When a Ga atom (bonded to 4 O; 3.00 Å from the defect) at an O vacancy holding one H (charge +1; as H on metal; the missing O was bonded to 2 Ga and 1 Zn; nearest metals Ga at 1.9 Å, Zn at 2.4 Å, Ga at 2.9 Å, Ga at 3.0 Å and In at 3.5 Å) in amorphous InGaZnO4 is calculated with LAK on r2SCAN geometries (remark: such values missed their lab check; a learned potential made the glass), the nuclear quadrupole coupling constant C_Q of ⁷¹Ga is 13.2 MHz.